Computed values

With HSE, we obtain for an O vacancy near the interface of amorphous Al2O3 on amorphous InGa3Zn2O8 (2.6 Å into the amorphous InGa3Zn2O8 from interface 1, at a site bonded to 1 Ga + 2 Zn) (remark: one site in one model; one charge is only metastable; the glass itself may hold the carrier; includes a wider rearrangement of the stack; not converged with the cell's size; a lower structure may be missing; this method missed its lab check) a transition level above valence band of amorphous InGa3Zn2O8 (+2/+1) of 3.22 eV, a transition level below conduction band of amorphous InGa3Zn2O8 (+2/+1) of -0.36 eV, a transition level above valence band of amorphous Al2O3 (+2/+1) of 2.98 eV and a transition level below conduction band of amorphous Al2O3 (+2/+1) of 2.46 eV.